DFT results

Within r²SCAN, In₄PAs₂Sb (space group Cmmm, No. 65) is found to have a lattice constant a of 8.223 Å, a lattice constant b of 11.51 Å, a lattice constant c of 4.001 Å, a density of 6.679 g/cm³, a mean distance to the nearest neighbour of 2.811 Å and a mean distance from In to its 6 nearest neighbours of 2.874 Å.